DFT results

[hybrid DFT (HSE06)] InMnO3 (space group P63/mmc), at 3 GPa: lowest zone-center optical phonon frequency (negative if imaginary) = -226.8 1/cm
[hybrid DFT (HSE06)] InAl3Sb2As2 (space group Cm): electron effective mass m* = 0.11 m₀
[DFT (r2SCAN)] tetragonal VGeO4 (space group I-4, No. 82), -1% [001] uniaxial strain: magnetic moment = 0.17 μ_B/atom
[PET-OMat-S (machine-learned potential)] tetragonal TiCu5Sb (space group P4/mmm, No. 123): V/N = 15.3 Å3/atom